Simulation summary

Sr2P2O7 [C2/m, No. 12], (110) surface plane, 5.7 Å slab by PBEsol => E_vac − E_VBM 5.41 eV
ScIn4N5 [Cm, No. 8], (010) surface plane, 3.5 Å slab by HISS => E_vac − E_VBM 5.56 eV
Hg2Zn2SeTe3 [P3m1, No. 156], (11-20) surface plane, 6.6 Å slab by PBEsol => E_vac − E_VBM 5.42 eV
LaH2Cl [R-3m, No. 166], sheet, 1 layer thick by rVV10 => E_vac − E_VBM 6.42 eV